Computed values

amorphous In-Ga-Zn oxide (In:Ga:Zn = 3:1:2), In atom (bonded to 5 O at 2.05 to 2.34 Å), defect-free, quenched sample 6 by r2SCAN with semicore states (remark: such values missed their lab check, which had only other elements; a learned potential made the glass) => ¹¹⁵In quadrupolar coupling constant C_Q -232 MHz
zincblende aluminum phosphide in F-43m, tantalum replacing aluminum, defect conc. 1E20/cm³, zero charge, 2 unpaired e⁻ by r2SCAN + T-matrix and Boltzmann transport (remark: this method missed its lab check; leaves out scattering by the defect's spin or reorientation) => average phonon-defect relaxation rate 1/τ at 1 THz, force-constant change only 0.058 ns⁻¹, average phonon-defect relaxation rate 1/τ at 1.5 THz, force-constant change only 0.32 ns⁻¹, average phonon-defect relaxation rate 1/τ at 2 THz, force-constant change only 1.2 ns⁻¹, average phonon-defect relaxation rate 1/τ at 3 THz, force-constant change only 10 ns⁻¹, average phonon-defect relaxation rate 1/τ at 4 THz, force-constant change only 45 ns⁻¹, average phonon-defect relaxation rate 1/τ at 6 THz, force-constant change only 34 ns⁻¹
ScAl7N8 in Cm, titanium replacing scandium, chemically ordered alloy by r²SCAN (remark: the spin is unsure) => number of singly occupied orbitals in the +1 charge state 0.0, number of singly occupied orbitals in the 0 charge state 1, number of singly occupied orbitals in the -1 charge state 2, Ti local moment for q = 0 (PAW sphere) 0.82 μ_B, Ti local moment for q = -1 (PAW sphere) 1.43 μ_B
L12 Al3Lu(111) under a thin melt-quenched TiN layer, layer with 43 atoms nm⁻², mean of 2 structures, cell cross-section 120 Å² by r2SCAN + Boltzmann transport (remark: this method missed its lab check on pure metals; a learned potential made the layer; so thin a layer can crystallize, which makes the result depend on the cell) => 1 − p, with p the Fuchs specularity parameter (0 for specular reflection) 0.817, surface-scattering contribution to the resistivity–thickness product per surface, thick-film limit 17.93 μΩ cm nm
silicon carbide in P63mc, one Ge atom replacing one C atom at the (0001)-plane stacking fault SF(4,1), 4H polytype, Zhdanov stacking sequence running towards the silicon face, in the 0 charge state by PBEsol on rescaled r2SCAN geometries (VASP) (remark: not checked against measurements) => segregation energy at the site closest to the fault plane (relative to the bulk hexagonal site, negative if bound) 0.023 eV, segregation energy at the most stable site near the fault (relative to the bulk hexagonal site, negative if bound) -0.020 eV
Σ9 (221) twin boundary in B20 CoSi by RPBE (remark: not checked against measurements) => E_GB 1.079 J/m2
Bi single atom on pristine 1H-phase MoS2 monolayer, free-standing, landing site, 81 atoms in the sheet supercell by HSE06+rVV10 on r2SCAN+rVV10 geometries => ε_HOMO relative to E_vac on the atom's side -5.48 eV, LUMO level, with the atom-side vacuum level as zero -4.18 eV
W 6-mer on Si(111) with a complete CH3 termination of one CH3 on every top Si atom by r2SCAN+rVV10 (remark: this method missed its lab check; reactions weren't searched for, so a lower one may exist) => energy of a surface-bond-breaking form relative to the ground-state intact form 0.13 eV
a-In–Ga–Zn–O with cation ratio In:Ga:Zn = 2:1:2, O atom (of a hydroxyl; neighbours Zn at 1.94 Å (which has 4 O), In at 2.06 Å (5 O); H at 0.979 Å; 0.98 Å from the defect) at interstitial H (charge +1; as a hydroxyl; nearest metals Zn at 2.5 Å, Zn at 2.5 Å, Zn at 2.5 Å, In at 2.6 Å and In at 2.7 Å), 1 eV broadening applied, energy calibrant: measured ZnO peak by r2SCAN with a full core hole (remark: not checked against measurements; a learned potential made the glass; the structure isn't a minimum in HSE06) => cross section at the 1st of 3 maxima in the O K-edge NEXAFS spectrum 1.08 Mb, peak absorption cross section at the oxygen K edge (2nd peak out of 3) 0.99 Mb, σ_peak (O K-edge XAS, peak 3 of 3) 0.69 Mb
[Sc(OH)2(H2O)4]⁺(aq), octahedral, spin multiplicity 1 by B3LYP-D4/C-PCM with no outer waters (remark: a structure keeps a stray imaginary mode) => r(O–H) for the most positive H 0.971 Å, E_ZPE 315.3 kJ mol⁻¹, scandium coordination number (CN) 6
gaseous TaCl4(OCH2CF3), name: tetrachloro(2,2,2-trifluoroethoxo)tantalum by binary-encounter-Bethe (BEB) theory on Hartree-Fock orbitals with an ωB97M-V threshold (remark: not checked against measurements; Hartree-Fock's electronic state may differ from DFT's) => electron-impact ionization rate constant (Maxwellian EEDF, T_e = 2 eV) 2e-16 m³/s, electron-impact ionization rate constant (Maxwellian EEDF, T_e = 3 eV) 2.3e-15 m³/s, electron-impact ionization rate constant (Maxwellian EEDF, T_e = 5 eV) 1.9e-14 m³/s, electron-impact ionization rate constant (Maxwellian EEDF, T_e = 10 eV) 1.2e-13 m³/s
gaseous In(NMe2)3 by PBE0-D3(BJ) => total dipole moment 0.61 D, E(HOMO) -5.65 eV, theoretical HOMO–LUMO gap 4.82 eV, vibrational zero-point energy 639.2 kJ mol⁻¹, standard entropy S° at 298 K 529 J/(mol K), harmonic ν̃ of the most intense IR band 2948 cm-1
a single Nb adatom on bare TiN(111), ending in Ti by rev-vdW-DF2 => adatom–Ti bond length (shortest) at the lowest-barrier diffusion transition state 2.56 Å, z_TS − z_top(clean) for the lowest-barrier hop 2.03 Å, Bader charge in the transition state (TS) of the easiest hop -0.50 e, size of the adatom's Hirshfeld spin moment at the activated state of the easiest hop 1.86 μ_B
near-interface V_O in a Hf0.5Zr0.5O2/SiO2/Si(001) heterostructure, 1.8 Å into the amorphous Hf0.5Zr0.5O2 from interface 3, the second interface of SiO2 with Hf0.5Zr0.5O2, at a site bonded to 1 Hf + 1 Si by HISS (remark: one site in one model; not converged with the cell's size; a lower structure may be missing; the same calculation in HSE06 missed its lab check) => U_eff (q = +1) -2.39 eV
scandium trialuminide in Pm-3m, Cu substituting for Sc at the (111) antiphase boundary, 1/2[1-10] translation across the fault plane by PBEsol on rescaled r2SCAN geometries (VASP) (remark: not checked against measurements; the reference site may not be converged; a lower structure may be missing) => E_seg at the site nearest the fault plane, negative for binding -0.642 eV
S-decorated O vacancy near the interface of amorphous Al2O3 on amorphous InGa3Zn2O8, in the amorphous InGa3Zn2O8, 0.3 Å away from interface 1 by HISS (remark: one site in one model; a metastable level in HSE06; the glass itself may hold the carrier; includes a wider rearrangement of the stack; the same calculation in HSE06 missed its lab check) => (+2/+1) charge transition level above the a-InGa3Zn2O8 VBM 3.14 eV